DFT results

| compound | space group | case | theory | remark | result | expt. |
|---|---|---|---|---|---|---|
| SrSiAsP | I2₁2₁2₁ | - | HLE16 | - | m_h* (harmonic average over directions) 0.456 m₀ | - |
| Cu₈Ag | I4/mmm | (001) in-plane biaxial strain of +2.4% | BEEF-vdW | doubtful: the k-mesh, or the interpolation on it, may be too coarse | near-Fermi-level density of states (DOS, window half-width ≈ 0.2 eV) 0.297 states/eV per atom | - |
| ZnPt₂Au | P4/mmm | - | HSE06 hybrid DFT | - | near-Fermi-level density of states (DOS, window half-width ≈ 0.2 eV) 0.471 states/eV per atom; average electron speed at the Fermi level 6.102 10⁵ m/s; Hill-averaged shear modulus G_H 56.22 GPa; Young's modulus (Voigt–Reuss–Hill average) 153.8 GPa; single-crystal elastic constant C11 235.7 GPa; single-crystal elastic constant C12 175.0 GPa | - |
| Mg4ZnGa | P4/mmm | - | TM | - | formation enthalpy -0.05 eV per atom | - |
| MnTe | Cmc21 | +2.4% uniaxial strain along [100] | PBE0-1/3 | - | calculated E_gap 4.33 eV | unstrained MnTe (hexagonal, P63/mmc): optical gap 1.35 eV (80 K, optical absorption) |
| RbNaLi2Se2 | P4mm | on the lattice of RbNaLi2S2 | HSE06 hybrid DFT | - | calculated minimum vertical band gap 3.140 eV | - |
| NaLi2AlF6 | R-3 | - | PET-MAD-S 1.6+D3(BJ) (machine-learned potential) | - | single-crystal elastic constant C44 40.18 GPa; ν_H 0.257; longitudinal sound speed in the polycrystalline material 6.481 km/s; isotropic aggregate V_S 3.706 km/s; θ_D^el 565.2 K | - |
| Ar (argon) | Pm-3n | 1.5 GPa | HSE06+D3 | - | length of lattice vector a 6.417 Å; D_calc 2.008 g/cm³; average nearest-neighbour interatomic distance 3.303 Å; minimum distance from Ar to its nearest neighbors 3.208 Å; maximum first-shell bond length around argon 3.930 Å | Ar (fcc, Fm-3m) at ambient pressure: density 1.771 g/cm³ (0 K) |
| Ga₆Si₅ | R-3c | at the lattice parameters of Al₆Si₅ | r2SCAN meta-GGA | - | average nearest-neighbour interatomic distance 2.459 Å; mean bond length between the Ga site and its 5 nearest neighbours 2.573 Å | - |
| ordered TaTiGe₀.₅Si₀.₅ | P4mm | - | PBEsol+DMFT | - | calculated E_gap 0.00 eV | - |
| MnVK₂F₆ | Fm-3m | - | HSE06 hybrid DFT | - | lowest ω_opt(Γ) (< 0 if imaginary) -42.57 cm-1 | - |
| In₂Ti₆CN | Fm-3m | - | DFT (PBEsol) | - | D_calc 6.197 g/cm³; average nearest-neighbour interatomic distance 2.255 Å; length of lattice vector a 8.349 Å; mean nearest-neighbour (NN) distance of nitrogen for a coordination number of 6 2.078 Å; mean nearest-neighbour (NN) distance of carbon for a coordination number of 6 2.096 Å | - |
| ordered Cd₀.₂₅Zn₀.₇₅S₀.₅Te₀.₅ | R3m | - | Stillinger-Weber (force field) | - | Hill-averaged shear modulus G_H 30.90 GPa; Young's modulus (Voigt–Reuss–Hill average) 82.80 GPa; single-crystal elastic constant C11 147.9 GPa; single-crystal elastic constant C12 73.69 GPa; single-crystal elastic constant C13 56.63 GPa; single-crystal elastic constant C33 115.4 GPa | - |
| ordered SrLaNa₀.₅Li₀.₅SSe₂ | Amm2 | - | DFT (PBEsol) | - | formation enthalpy -1.79 eV per atom | - |
| alpha-KrF2 | I4/mmm | - | DFT-LDA | - | volume 16.2 Å³/atom | - |
| AlNaS₂ | I-4m2 | - | DFT (PBEsol) | - | single-crystal elastic constant C44 -1.17 GPa | - |